Task: estimate the r2SCAN+rVV10 result for the (010) surface plane of ScVB₂ (space group P2₁/m, No. 11) (6.1-Å-thick slab).
Answer: work function φ 3.68 eV

Task: estimate the WC result for a neutral As-on-Br antisite (site 1 of 2) in CrAsBr (space group R3m, No. 160) (24-atom supercell) (remark: doubtful: the moment doesn't fit the electron count, so bands are partly filled on this k-mesh).
Answer: net μ_spin per cell 14.88 μ_B and largest local magnetic moment (spin contribution) 2.370 μ_B

Q: What does GGA-PBEsol give for Ti at the Ta position in Ta₂VC₃ (space group C2/m, No. 12) (site fraction 1/10)?
A: The density of states within about 0.4 eV of the Fermi energy is 0.416 states/eV per atom.

Q: What does GGA-PBEsol give for the (100) surface of SrRu2As2 (space group I4/mmm) (8.3 Å film)?
A: The work function φ is 4.06 eV.